First-principles data

- orthorhombic Ru2Si (Pnma): r2SCAN meta-GGA E_form -0.40 eV per atom
- tetradymite (Bi2Te2S) (R-3m): rev-vdW-DF2 E_form -0.30 eV per atom
- orthorhombic Sc5Sb2Te (Pnma): r2SCAN+rVV10 E_form -1.02 eV per atom
- Ca16Zr15VO48 (P-1): r2SCAN0 E_form -3.61 eV per atom
- rhombohedral Hf3TiN4 (R-3m): r2SCAN meta-GGA E_form -1.91 eV per atom
- orthorhombic TcMn2C (Pnma): r2SCAN meta-GGA E_form 0.01 eV per atom
- rhombohedral FePdF6 (R-3): r2SCAN+U E_form -2.02 eV per atom
- tetragonal CoNiPt2 (P4/mmm): r2SCAN meta-GGA E_form -0.13 eV per atom
- TiNb5C6 (C2/m): DFT (PBEsol) E_form -0.69 eV per atom
- Ti2V2Ru (I4/mmm): OFR2 E_form -0.31 eV per atom
- triclinic CaAsP2 (P-1): HSE06 hybrid DFT E_form -0.66 eV per atom
- tetragonal MnNi15Zn4 (P4/mmm): r2SCAN meta-GGA E_form -0.12 eV per atom
- Ba4PtO6 (R-3c): r2SCAN meta-GGA E_form -2.37 eV per atom
- rhombohedral Bi2Se3 (R-3m): SCAN E_form -0.31 eV per atom [experiment: formation enthalpy = -145.5 kJ/mol (298.15 K)]
- rhombohedral Fe6CoGe (R-3m): r2SCAN meta-GGA E_form -0.08 eV per atom
- orthorhombic Na2PdS2 (Cmc21): r2SCAN meta-GGA E_form -1.01 eV per atom
- orthorhombic ScRh3Ga2 (Cmmm): r2SCAN meta-GGA E_form -0.91 eV per atom
- Zn2TiON2 (P63mc): r2SCAN meta-GGA E_form -1.26 eV per atom
- monoclinic YWN3 (C2/c): r2SCAN meta-GGA E_form -1.21 eV per atom
- LaMn3Fe4O12 (Im-3): r2SCAN+U E_form -2.11 eV per atom
- trigonal Ti2Co3Sn (P-3m1): r2SCAN meta-GGA E_form -0.39 eV per atom
- orthorhombic Y5Ge2Sb2 (Cmce), no spin: r2SCAN meta-GGA E_form -1.15 eV per atom
- Ni3(BO3)2 kotoite: r2SCAN+U E_form -1.90 eV per atom
- rhombohedral BaTiF6 (R-3m): r2SCAN meta-GGA E_form -3.97 eV per atom
- orthorhombic BaCuScS3 (Cmcm): r2SCAN meta-GGA E_form -1.90 eV per atom
- monoclinic CuCdAlS3 (Cm): HSE06 hybrid DFT E_form -0.89 eV per atom
- rhombohedral Fe4Ir (R-3m): r2SCAN meta-GGA E_form -0.14 eV per atom
- fergusonite DyNbO4: HSE06 hybrid DFT E_form -3.30 eV per atom
- BaSr2PbF8 (I4/mmm): r2SCAN meta-GGA E_form -3.81 eV per atom
- tetragonal AgHg2InSe4 (I-4): r2SCAN+rVV10 E_form -0.36 eV per atom
- trigonal In2TeO6 (P321): r2SCAN+rVV10 E_form -1.65 eV per atom
- Hf6Ir7Al16 (Fm-3m): r2SCAN meta-GGA E_form -0.90 eV per atom